Q: What does MS-PBEl give for a slab model of the (100) surface of Nb2Se (niobium selenide) (approximately 14 Å thick, with Ta on the outermost Nb sites)?
A: The work function is 3.84 eV.

Q: What does PBEsol give for a slab model of the (100) surface of Ti2In5 intermetallic (approximately 10 Å thick, with Cd on the outermost In sites)?
A: The work function is 3.99 eV.

Q: What does HSE12 give for a (110)-oriented surface of tetragonal In3Ga2Te5 (indium gallium telluride) (I4/mmm) (d_slab = 9.1 Å)?
A: The work function is 4.72 eV.

Task: estimate the r2SCAN result for a (001)-oriented surface of cubic PuAs (plutonium arsenide) (Fm-3m) (d_slab = 11.5 Å).
Answer: work function 3.77 eV

Q: What does HSE06 give for a (11-20)-oriented surface of rhombohedral Pt3Cu4 intermetallic (R3m) (d_slab = 5.3 Å)?
A: The work function is 4.87 eV.

Q: What does HSE06 give for the (100) surface of Sc4CNO2 (I4/mmm) (11.2 Å film) (remark: doubtful)?
A: The work function is 2.04 eV.

Task: estimate the HISS result for a (110)-oriented surface of monoclinic RhAuGa3 intermetallic (C2/m) (d_slab = 13.1 Å).
Answer: work function 4.66 eV

Task: estimate the HSEsol+SOC result for the (100) surface of BaCu2Si (Pmmn) (12.5 Å film).
Answer: work function 2.88 eV

Q: What does vdW-DF-cx give for a slab model of the (001) surface of La8PdSn2 intermetallic (film thickness ~13 Å, plane indexed on the ordered lattice)?
A: The work function is 2.36 eV.

Q: What does PBEsol give for the neutral V_Mn defect in a sheet of MnSnS4 (manganese tin sulfide) (periodic cell with 36 atoms)?
A: The work function is 6.32 eV.

Task: estimate the HSE06 result for a slab model of the (001) surface of La3Ga2Ge4 (lanthanum gallium germanide) (around 8 Å in thickness, indices relative to the ordered structure's axes, outermost Ga exchanged for Zn).
Answer: work function 3.81 eV

Q: What does r2SCAN give for the (010) surface of LaZn2GaAl (Imm2) (10.5 Å film)?
A: The work function is 3.82 eV.

Task: estimate the r2SCAN result for a (11-20)-oriented surface of WC-type BRu (d_slab = 8.5 Å).
Answer: work function 4.26 eV

Q: What does BEEF-vdW give for a two-dimensional (2D) nanosheet of tetragonal INU (P4/nmm) (2-layer) (remark: doubtful)?
A: The work function is 4.74 eV.

Q: What does HSE06 give for a (100)-oriented surface of tetragonal CuAuSn intermetallic (I4/mmm) (d_slab = 8.2 Å) (remark: doubtful: the k-mesh, or the interpolation on it, may be too coarse)?
A: The work function is 4.38 eV.

Task: estimate the PBEsol result for the (001) surface of CoNi5 (P2/m) (18.0 Å film).
Answer: work function 5.15 eV

Task: estimate the PBEsol result for a (010)-oriented surface of orthorhombic Al2GaRhSc3Sn2 (Amm2) (d_slab = 17.9 Å).
Answer: work function 3.85 eV

Task: estimate the optB88-vdW result for a two-dimensional (2D) nanosheet of monoclinic MnAlTe4 (manganese aluminum telluride) (P2/m) (1 monolayer).
Answer: work function 5.28 eV

Task: estimate the r2SCAN result for a (110)-oriented surface of tetragonal Ti4Al5 intermetallic (I4/mmm) (d_slab = 6.1 Å).
Answer: work function 4.43 eV

Q: What does PBEsol give for a (001)-oriented surface of cubic Ca3Ir4Sn4 intermetallic (I-43m) (d_slab = 8.0 Å)?
A: The work function is 4.35 eV.

Q: What does optB86b-vdW give for a slab model of the (001) surface of TaPt2 intermetallic (approximately 10 Å thick, with Ag on the outermost Pt sites)?
A: The work function is 5.05 eV.

Task: estimate the PBEsol+SOC result for the (100) surface of ZrMoO4 (Cmmm) (6.7 Å film).
Answer: work function 4.67 eV

Task: estimate the r2SCAN result for a (100)-oriented surface of orthorhombic HfTi2N (hafnium titanium nitride) (Cmmm) (d_slab = 9.1 Å).
Answer: work function 4.29 eV

Task: estimate the HSE06 result for the (100) surface of TaNb6Mo2 (C2/m) (9.7 Å film).
Answer: work function 3.71 eV